Computed values

| Crystal | Space group | Theory | Remark | Calculated band gap [eV] | observed |
|---|---|---|---|---|---|
| cadmium telluromolybdate | P-42_1m | r2SCAN+rVV10 | - | 3.46 | band gap 3.59 eV (tetragonal) |
| Ti2GeO6 | P42/mnm | DFT-r2SCAN | - | 1.77 | - |
| tetragonal BiOI | P4/nmm | r2SCAN+rVV10 | - | 1.90 | band gap 1.8 eV (PbFCl type, approximate) |
| Ta3Bi7O18 | C2/m | DFT-r2SCAN | - | 2.86 | - |
| GaO | Imm2 | DFT-r2SCAN | - | 2.09 | - |
| CuZr3 | P4/mmm | DFT-r2SCAN | - | 0.00 | - |
| SnHfO4 | I4_1md | DFT-r2SCAN | - | 3.02 | - |
| holmium oxysulfide | P-3m1 | DFT-r2SCAN | 4f levels left out | 3.41 | - |